V2CoGa [P4/mmm] / r2SCAN + spin-orbit coupling / MCA constant: 0.12 MJ/m³ / magnetic anisotropy energy (MAE): 0.037 meV per magnetic atom
WCo8 [I4/mmm] / r2SCAN + spin-orbit coupling / MCA constant: -3.83 MJ/m³ / magnetic anisotropy energy (MAE): -0.30 meV per magnetic atom
Y3Fe [Cmcm] / r2SCAN + spin-orbit coupling / MCA constant: 0.18 MJ/m³ / magnetic anisotropy energy (MAE): 0.12 meV per magnetic atom
Cu6FeTiSe8 [P-42m, No. 111] / r2SCAN + spin-orbit coupling / MCA constant: 0.19 MJ/m³ / magnetic anisotropy energy (MAE): 0.42 meV per magnetic atom
Ti2Co3Si [P63/mmc, No. 194] / r2SCAN + spin-orbit coupling / MCA constant: 0.038 MJ/m³ / magnetic anisotropy energy (MAE): 0.0057 meV per magnetic atom
Mg3VO4 [Cmmm, No. 65] / r2SCAN + spin-orbit coupling / MCA constant: 0.0013 MJ/m³ / magnetic anisotropy energy (MAE): 0.0006 meV per magnetic atom
Ni2MnIn [I4/mmm, No. 139] / r2SCAN + spin-orbit coupling / MCA constant: -0.52 MJ/m³ / magnetic anisotropy energy (MAE): -0.059 meV per magnetic atom
Mn4ZnSiC2 [P-6m2] / r2SCAN + spin-orbit coupling / MCA constant: 0.12 MJ/m³ / magnetic anisotropy energy (MAE): 0.017 meV per magnetic atom
Ti2V2O7 [C2/m, No. 12] / r2SCAN + spin-orbit coupling / MCA constant: 0.12 MJ/m³ / magnetic anisotropy energy (MAE): 0.049 meV per magnetic atom
Zr3Co2 [Immm, No. 71] / r2SCAN + spin-orbit coupling / MCA constant: 0.0005 MJ/m³ / magnetic anisotropy energy (MAE): 0.0001 meV per magnetic atom
Mg2MnPd4Sb [R-3m] / r2SCAN + spin-orbit coupling / MCA constant: -0.21 MJ/m³ / magnetic anisotropy energy (MAE): -0.17 meV per magnetic atom
ZnMn3N2 [P63/mmc] / r2SCAN + spin-orbit coupling / MCA constant: 0.19 MJ/m³ / magnetic anisotropy energy (MAE): 0.026 meV per magnetic atom
CoPdAl2 [P4/mmm, No. 123] / r2SCAN + spin-orbit coupling / MCA constant: -0.13 MJ/m³ / magnetic anisotropy energy (MAE): -0.042 meV per magnetic atom
MnNiRhPt [Pmmm, No. 47] / r2SCAN + spin-orbit coupling / MCA constant: 1.41 MJ/m³ / magnetic anisotropy energy (MAE): 0.24 meV per magnetic atom / anisotropy field: 13 T / magnetic hardness parameter: 4.73 / theoretical maximum energy product: 16 kJ/m³
NbCoAu [I4mm, No. 107] / r2SCAN + spin-orbit coupling / MCA constant: 0.57 MJ/m³ / magnetic anisotropy energy (MAE): 0.16 meV per magnetic atom
ScMn4Si2 [P42/mnm, No. 136] / r2SCAN + spin-orbit coupling / MCA constant: 0.28 MJ/m³ / magnetic anisotropy energy (MAE): 0.045 meV per magnetic atom